When K3InBr4 (space group I4/mmm) is calculated with HSE06 hybrid DFT, the calculated energy band gap is 3.26 eV.

We ran B3LYP on InGa$_3$As$_2$Sb$_2$ (space group C2) and found that its calculated maximum bandgap in the neighbourhood of the Fermi energy is 0.814 eV and its calculated HOMO-LUMO energy gap ΔE$_{HL}$ is 0.814 eV.

We ran r2SCAN meta-GGA on LuTaN$_2$O (space group Fmmm) and found that its E$_{form}$ is -2.08 eV atom⁻¹.

When the (001) surface of SrBiAs (space group Cmcm) (4.3 Å film) is calculated with r2SCAN+D3(BJ)+SOC, the vacuum work function is 3.96 eV.

When Lu$_\text{Sc}$ in ScNi$_2$Al$_2$ (space group P4/nmm) (1 in 8) is calculated with MS-B86bl, the mean density of states in a window of roughly ±0.4 eV centred on E$_F$ is 0.633 states/eV per atom.

We ran HSE06 hybrid DFT on Ca$_\text{Ba}^{×}$ in BaCaCuBiO$_5$ (space group P4mm) (36-atom cell) and found that its mean density of states in a window of roughly ±0.4 eV centred on E$_F$ is 0.112 states/eV per atom, its total spin moment m$_s$ of the cell is 3.126 μB and its largest local spin magnetic moment μ$_{spin}$ is 0.736 μB.

When HfNb$_3$V$_2$N$_6$ (space group P3m1) is calculated with r2SCAN+SOC, the mean density of states in a window of roughly ±0.4 eV centred on E$_F$ is 0.308 states/eV per atom.

We ran MACE-MPA-0 (machine-learned potential) on Cu$_2$SiSe$_3$ (space group Cmc2$_1$) and found that its V/N is 21.3 Å^3/atom.

When MgZnAl (space group P31m) is calculated with PBEsol+D3, the mean density of states in a window of roughly ±0.4 eV centred on E$_F$ is 0.335 states/eV per atom.

We ran r2SCAN meta-GGA on Ni$_\text{Fe}$ in Sc$_2$FeCo$_3$ (space group R-3m) (1 in 4) and found that its ΔE$_{sub}$ is 0.01 eV.

We ran r2SCAN+SOC on Ag$_\text{Pd}$ (site 1 of 3) in La$_2$Pd$_4$As$_3$P (space group P-4m2) (1 in 16) and found that its mean density of states in a window of roughly ±0.4 eV centred on E$_F$ is 0.349 states/eV per atom.

When Cl$_\text{F}$ (site 1 of 4) in MgAu$_2$F$_8$ (space group P2$_1$/c) (1 in 32) is calculated with TM (remark: doubtful: it includes the strain energy of another functional's geometry), the ΔE$_{sub}$ is 1.65 eV.

When Sr₄Ti₂MoRuO₁₂ (space group I4/mmm) is calculated with HSE06 hybrid DFT, the E$_{form}$ is -2.75 eV atom⁻¹.

When Mg2ZnS2Se (space group Cmc21) is calculated with r2SCAN meta-GGA, the calculated maximum bandgap in the neighbourhood of the Fermi energy is 3.379 eV and the calculated HOMO-LUMO energy gap ΔE$_{HL}$ is 3.379 eV.

When MgVO$_3$ (space group Cmcm) is calculated with DFT (PBEsol), the minimum optical phonon frequency ω$_{min}$ at the Γ point (imaginary modes negative) is 89.52 cm-1.

When the (110) surface of In8Se (space group I4/mmm) (16.0 Å film) is calculated with r2SCAN meta-GGA, the vacuum work function is 3.74 eV.

When Rb$_\text{i}^{×}$ in RbNaTeBr$_6$ (space group P312) (27-atom cell) is calculated with DFT (PBEsol), the calculated maximum bandgap in the neighbourhood of the Fermi energy is 2.217 eV and the calculated HOMO-LUMO energy gap ΔE$_{HL}$ is 0.000 eV.

When CsK$_2$Br$_3$ (space group Immm) is calculated with r2SCAN+D4, the direction-averaged hole mass m$_h$ (harmonic mean) is 1.516 mₑ.

When a sheet of Zr$_3$TaSe$_8$ is calculated with WC, the mean density of states in a window of roughly ±0.4 eV centred on E$_F$ is 0.327 states/eV per atom.

We ran DFT-LDA on S$_\text{Te}$ (site 3 of 3) in Ag$_2$SnTe$_3$ (space group Cc) (1 in 18) and found that its ΔE$_{sub}$ is -0.70 eV.

When Ir3Rh3Pt (space group R-3) is calculated with DFT (PBEsol), the mean density of states in a window of roughly ±0.4 eV centred on E$_F$ is 1.170 states/eV per atom, the Hill shear modulus is 189.7 GPa, the Hill Young's modulus E$_H$ is 478.2 GPa, the C$_{11}$ is 608.2 GPa, the C$_{12}$ is 208.8 GPa and the C$_{13}$ is 183.6 GPa.

When a sheet of CdAt$_2$ (space group R-3m) (1 layer) is calculated with DFT-LDA, the average electron effective mass is 0.37 mₑ.

We ran r2SCAN+D3(BJ) on SrMoGeO$_5$ (space group C2/c) and found that its largest local spin magnetic moment μ$_{spin}$ is 1.201 μB.

We ran DFT-LDA on the Ge$_5$Si (10-11) surface (space group P-62m) (8.8 Å film, hydrogen-capped) (remark: doubtful: it includes the strain energy of another functional's geometry) and found that its surface energy γ relative to the bulk crystal and gas-phase H$_2$ is 0.239 J m-2.

When the Sc$_2$InS (11-20) surface (space group R-3m) (5.3 Å film) is calculated with r2SCAN+D3(BJ), the mean density of states in a window of roughly ±0.2 eV centred on E$_F$ is 0.743 states/eV per atom.

When a neutral Ga-on-In antisite (site 3 of 3) in In3Ga5Se6S2 (space group P3m1) (48-atom cell, from the pure elements) is calculated with rVV10, the E$_f$ is -0.30 eV.

We ran SG4 on SrMgCu$_2$ (space group P6$_3$/mmc) and found that its mean density of states in a window of roughly ±0.4 eV centred on E$_F$ is 0.471 states/eV per atom.

When Vac$_\text{As}^{×}$ (site 1 of 5) in GaAl$_6$P$_2$As$_5$ (space group Imm2) (28-atom cell, from the pure elements) is calculated with MACE-MPA-0 (machine-learned potential), the E$_f$ is 3.33 eV.

We ran r2SCAN meta-GGA on Ga substituting for Si (next to 1 Ge, 4 Mo, 4 Si and 1 W) in W2MoGe3Si3 (space group Fmm2) (1 in 12) and found that its ΔE$_{sub}$ is 0.46 eV.

When Fe$_5$Co$_4$Ge (space group C2/m) is calculated with r2SCAN meta-GGA, the E$_{form}$ is -0.19 eV atom⁻¹.

When vanadium at the aluminum position (11-fold site) in Pt$_2$Al$_3$ (space group P-3m1) (1 in 27) is calculated with mBEEF, the ΔE$_{sub}$ is 1.49 eV.

We ran DFT (PBEsol) on Cu substituting for Ir (site 1 of 3) in La2TiIr4Ge3 (space group C222) (1 in 12) and found that its mean density of states in a window of roughly ±0.4 eV centred on E$_F$ is 0.693 states/eV per atom.